1. Ag3Ni3Sn2 (space group P4mm): SevenNet-0 (machine-learned potential) lowest optical phonon at the zone centre (negative if imaginary) 40.93 cm⁻¹
2. MoSeTe (space group P-6m2), -3% biaxial strain in the (0001) plane: rev-vdW-DF2 lowest optical phonon at the zone centre (negative if imaginary) 26.44 cm⁻¹
3. ordered Sn0.5Ge0.5 (space group No. 186), +1.2% strain applied along the [0001] axis: LDA lowest optical phonon at the zone centre (negative if imaginary) 42.50 cm⁻¹
4. PbZrO3 (space group P4mm), +1% biaxial strain in the (001) plane: PBEsol lowest optical phonon at the zone centre (negative if imaginary) -66.32 cm⁻¹